Simulation summary

In2Al3P3S3 (space group Pmm2) by TASK → hole effective mass (harmonic mean over directions) 1.295 mₑ
Mg2Al3GaTe8 (space group C2) by DFT-HSE06 → hole effective mass (harmonic mean over directions) 0.385 mₑ, alloy formation enthalpy from the I-4 parent compounds MgGa2Te4 and MgAl2Te4 0.667 meV per atom